Simulation summary

compound; space group; system; lab value; theory; remark; calculated energy band gap [eV]
strontium titanium ruthenium oxide Sr2TiRuO6; I4/m; -; -; GGA-PBEsol; -; 0.00
ScSi2; P6/mmm; -; -; SCAN; -; 0.00
LiCaTeI; R3m; -; -; mTASK; -; 5.62
Sc-Ti compound ScTi5; P-62m; -; -; r²SCAN; -; 0.00
silver zinc indium oxide AgZn2InO4; I-42m; -; -; HISS; -; 2.05
beryllium silver lead selenide BeAg2PbSe4; I-4; cell parameters taken from BeAg2GeSe4; -; HSE; -; 0.91
WMo2S5Te; P3m1; -0.5% isotropic strain within the (0001) plane; -; GFN1-xTB (tight binding); doubtful: it relaxed to a cell whose proportions differ from the given one's by over 8%; 0.46
potassium thorium tin selenide K2ThSnSe4; P2/m; -; -; B1WC; -; 1.98
rubidium thallium chloride Rb3TlCl4; I4/mmm; -; -; HSE; -; 4.76
Ni-Fe-Al compound Ni3FeAl4; P4/mmm; -; -; HSE12s; -; 0.00
Zr-Pt-Ag compound ZrPtAg2; Cmcm; -; -; LDA; -; 0.00
InSbF6; C2/m; -; -; HSE; -; 4.31
In2GaAsSb2; P3m1; -1.5% isotropic strain within the (0001) plane; -; SG4; -; 0.00
CaB2SiO6; R-3; -1% isotropic strain within the (11-20) plane; -; HSE; -; 7.87
ordered Al0.5Ga0.5P0.5As0.25Sb0.25; Pmm2; -; -; PBEsol+D3(BJ)-ATM+SOC; -; 0.47
ordered Cd0.8Zn0.2S0.2Te0.8; R3m; -1.5% isotropic strain within the (11-20) plane; -; HSE; -; 1.17
SrLiIn4Pd2; Immm; -; -; HSE; -; 0.00
ordered RuTa0.5Nb0.5N2; P3m1; cell parameters taken from Ti2TaNbN4; -; HSE; -; 0.00
In2NSb; R3m; -; -; LAK; -; 0.00
niobium sulfide Nb2S; P4/nmm; ε_[110] = +2%, uniaxial; -; GFN1-xTB (tight binding); doubtful: it relaxed to a cell whose proportions differ from the given one's by over 8%; 0.00
indium tin telluride InSnTe3; P-31m; -; -; HSE06+D3(BJ); -; 0.40
HgMg5S3Se3; P3m1; -; -; GW (G0W0@r²SCAN); -; 2.52
zirconium gallium nitride Zr2GaN; R3m; -; -; LDA; -; 0.00
ordered Mg0.5Zn0.5Se; R3m; +3% isotropic strain within the (0001) plane; -; HSE; -; 2.38
Ca-Au-Ga compound Ca4AuGa; P4/mmm; -; -; HSE; -; 0.00
thortveitite-type Sc2Ge2O7; C2/m; +1.5% biaxial strain in the (100) plane; -; LDA; -; 4.19
Bi-Rh compound Bi2Rh; C2/m; -; Bi2Rh (phase not stated): band gap = 0 eV (a metal, no gap); WC; -; 0.00
Cs4NaLi3Se4; I-42m; -; -; r²SCAN; -; 2.90
Ir-Pt-Ni compound Ir2PtNi; I-4m2; +1.5% isotropic strain within the (001) plane; -; AM05; -; 0.00
Pd-Sn compound Pd5Sn; C2; -; -; LDA; -; 0.00
lanthanum yttrium oxide LaYO3; P-6m2; -; -; LDA; -; 1.43
barium hafnium oxide Ba3Hf2O7; I4/mmm; -1.5% isotropic strain within the (100) plane; -; evGW0@r²SCAN; -; 5.07